Calculated properties

compound & symmetry & theory & result \\
\hline
Sc2WBiO8 & Cmmm & MACE-MPA-0 (machine-learned potential) & modulus of rigidity (Hill average) 70.68 GPa; Young's modulus (Voigt–Reuss–Hill average) 183.3 GPa; Poisson's ratio from the Hill-averaged bulk and shear moduli 0.297; longitudinal sound velocity v_l (polycrystalline) 6.161 km s⁻¹; v_t (polycrystal) 3.312 km s⁻¹; θ_D from elastic constants 466.8 K \\
Y3Cu2Pd2Ga4 & Cm, monoclinic & PET-MAD-S 1.6 (machine-learned potential) & modulus of rigidity (Hill average) 38.65 GPa; Young's modulus (Voigt–Reuss–Hill average) 102.0 GPa; frequency of the highest optical mode at Γ in the computed cell 226.6 1/cm; E_mix (ref. Y3Pd4Ga4 and Y3Cu4Ga4, both Immm) -4.292 meV atom⁻¹; Poisson's ratio from the Hill-averaged bulk and shear moduli 0.320; longitudinal sound velocity v_l (polycrystalline) 4.471 km s⁻¹ \\
HfTi3Ga2 & Pmc2_1, orthorhombic & PET-OMAD-S (machine-learned potential) & modulus of rigidity (Hill average) 39.01 GPa; Young's modulus (Voigt–Reuss–Hill average) 105.1 GPa; Poisson's ratio from the Hill-averaged bulk and shear moduli 0.347; longitudinal sound velocity v_l (polycrystalline) 4.704 km s⁻¹; v_t (polycrystal) 2.278 km s⁻¹; θ_D from elastic constants 296.5 K \\
InAl3P2Sb2 & R3m, rhombohedral & PET-MAD-S 1.6 (machine-learned potential) & modulus of rigidity (Hill average) 30.47 GPa; Young's modulus (Voigt–Reuss–Hill average) 78.14 GPa; c11 105.7 GPa; c12 39.60 GPa; c13 31.83 GPa; c33 120.2 GPa \\